Crystal  System  Theory  Remark  Result
pristine GaN (10$\bar{1}$0) facet  surface Ga atom (bonded to 3 N; 0.3 Å below the surface's top heavy atom; one of 6 alike)  PBEsol ΔSCF on r2SCAN+rVV10 geometries  its lab check passed, but had no case like this  Ga 2p3/2 binding energy shift relative to the substrate peak 0.62 eV
a-SiO$_{2}$ (4.1 OH/nm²)  MoF6 adsorbed on a full inhibitor layer of acetylacetone (enol) (bound by Hacac → C5H7O2* + H*; 0.7 per nm²), simulation cell cross-section 1.45 nm²  transition-state theory on optB88-vdW//r2SCAN+rVV10  not checked against measurements; one patch of a glass that a learned potential made; the slab has a lower form; with estimated vibrations  Arrhenius E$_{des}$ for intact molecular desorption at 400 °C 0.70 eV; 250 °C rate constant for desorption as the intact molecule, as log10(k/s⁻¹) 8.5; 400 °C rate constant for desorption as the intact molecule, as log10(k/s⁻¹) 10.1; 550 °C rate constant for desorption as the intact molecule, as log10(k/s⁻¹) 11.0
Sn in place of one Si atom 1.4 Å below the Si-terminated NiSi2(111) surface  -  r2SCAN+rVV10 on rescaled rev-vdW-DF2 geometries  the same calculation in rev-vdW-DF2 missed its lab check on pure metals; metastable, as the impurity lies lower away from the site  substitution energy referenced to solid α-Sn and solid Si 1.60 eV; energy of segregation from the corresponding site 4.6 Å deep to this site (negative if favorable) 0.20 eV
an isolated pair of neutral Ne and In atoms  lowest electronic state found  scalar-relativistic r2SCAN  -  HOMO energy at 0.2 Å -6.27 eV; HOMO energy at 0.25 Å -6.16 eV; HOMO energy at 0.3 Å -5.97 eV; HOMO energy at 0.35 Å -5.44 eV; HOMO energy at 0.4 Å -5.22 eV; HOMO energy at 0.45 Å -5.33 eV
gas-phase dissociative electron attachment e⁻ + TiCl3(NEt2) → TiCl2(NEt2)⁻ + Cl  -  PBE0-D3(BJ)//ωB97X-D3(BJ)  not checked against measurements  thermochemical onset at 0 K 2.88 eV
polar orthorhombic (Pca21) Hf$_{0.5}$Zr$_{0.5}$O$_{2}$ with La on 6.25% of the cation sites and Ta on 6.25% of the cation sites  no applied stress, one quasirandom Hf$_{14}$Zr$_{14}$La$_{2}$Ta$_{2}$O$_{64}$ supercell, single-domain homogeneous reversal by way of the T phase (P4_2/nmc)  r2SCAN+rVV10  -  mean displacement of the anion sublattice relative to the cation sublattice 0.559 angstrom; effective charge per anion over the polarization reversal path -1.96 e
W (110), bare  reaction HfCp(OMe)3 → C8H13HfO3* + H* (by C-H scission; HfCp(OMe)3 = (cyclopentadienyl)trimethoxohafnium) at a full inhibitor layer of bis(dimethylamino)dimethylsilane (bound by SiMe2(NMe2)2 → SiC4H12N* + C2H6N*; 1.3 per nm²), less one molecule per cell,, simulation cell cross-section 1.48 nm²  r2SCAN+rVV10  not checked against measurements  ΔE$_{TS}$ (vs. separated reactants) -2.72 eV; ΔE‡ (from the adsorbed state) 0.10 eV; change in transition-state energy due to the inhibitor (inhibited − uninhibited, most favorable site on each) 0.57 eV; energy of the adsorbed products relative to the separated reactants -3.86 eV
elementary step BCl$_{3}$* + * → BCl$_{2}$* + Cl* on Mo(110)  -  r2SCAN+rVV10//rev-vdW-DF2  the same calculation in rev-vdW-DF2 missed its lab check  activation energy from the adsorbed reactant 0.08 eV; transition-state energy referenced to the vapour-phase reactant -2.31 eV
(111) face of silicon capped with hydrogen atoms  reaction H* + H* → H2(g) (recombinative desorption) at two neighbouring top atoms (Ge-H and Ge-H), periodic surface cell, 1.15 nm²  HSE06-D3(BJ)//r2SCAN+rVV10  r2SCAN+rVV10 missed its lab check on barriers  E$_{a}$ 1.90 eV; E$_{b}$,rev referenced to the adsorbed products 0.15 eV; overall kinetic barrier for reaction and desorption (largest cumulative climb between any state and a later one) 1.90 eV
defect complex of an oxygen vacancy and an added chlorine atom near the a-Al$_{2}$O$_{3}$/a-InGaZnO$_{4}$ heterointerface  a-Al$_{2}$O$_{3}$ side of interface 2, d = 0.4 Å  HSE06 hybrid DFT  one site in one model; not checked against measurements  binding energy of Cl relative to a free Cl atom (positive if bound), charge state +1 before and after binding 2.95 eV
the gas-phase protolysis Rh(CH2CHCH2)(CO)2 + HCl → RhCl(CO)2 + CH3CHCH2  -  PBE0-D3(BJ)//ωB97X-D3(BJ)  the same calculation in ωB97M-V missed its lab check on transition metals' reaction enthalpies  ΔH$_{rxn}$ at 298 K 29.4 kJ/mol
monoclinic HfO$_{2}$  S replacing O (SO), charge +1, spin 1/2, on the O site with 3 Hf at a mean 2.08 Å, about C1 symmetry, nucleus: Hf with 6 O at 2.05 to 2.25 Å and 1 S at 2.43 Å, 2.43 Å from the atom with the most spin  PBEsol on HSE06 geometries  this charge is never the stable one; the isotropic part lacks core polarization  isotropic hyperfine coupling constant of ¹⁷⁷Hf 9.15 MHz; ¹⁷⁷Hf dipolar HFC A$_{dip}$ (A∥ = A$_{iso}$ + 2A_dip) 3.26 MHz
gas-phase reaction CH3C(CH3)C(CH3)CH3 → dmbd + H2  dmbd: 2,3-dimethylbutadiene  optB88-vdW//PBE0-D3(BJ)  not checked against measurements  enthalpy of reaction at 298 K 97.9 kJ/mol
gaseous tris(isopropylcyclopentadienyl)lanthanum (La(iPrCp)3)  C atom (bonded to 3 H and C; the lower in binding energy of 2 such; one of 4 alike), molecule in vacuo  PBEsol ΔSCF on r2SCAN+rVV10 geometries  its lab check passed, but lacked some of these elements  C 1s XPS binding energy on the vacuum scale with single-line experimental calibration 290.17 eV; C 1s BE shift from C with 4 bonded H neighbors in CH$_{4}$ vapor -0.67 eV
SiCl$_{3}$CH$_{2}$CHCH$_{2}$ adsorbed on Ni-terminated δ-Ni$_{2}$Si(100) (axes b < a < c)  -  r2SCAN+rVV10//rev-vdW-DF2  the same calculation in rev-vdW-DF2 missed its lab check  adsorbate binding energy (negative = attractive) -2.02 eV; E$_{f}$ (vs. CH$_{4}$(g), SiH$_{4}$(g), HCl(g), H$_{2}$(g)) -1.36 eV
interstitial H near the interface of SiO2 on Si(001) (model 2)  0.4 Å into the Si from interface 2, bonded to 2 Si at charge +1, bonded to 1 Si at charge -1  HSE06 hybrid DFT  one site in one model; a metastable level; its depth differs with its charge; this method missed its lab check; includes rebonding  charge transition level above the Si VBM for 0 → +1, at the fixed geometry of the initial charge state -0.09 eV; Franck-Condon relaxation energy in charge state +1 after the vertical transition from 0 1.02 eV; mass-weighted distortion ΔQ (+1/0) 6.1 amu^½ Å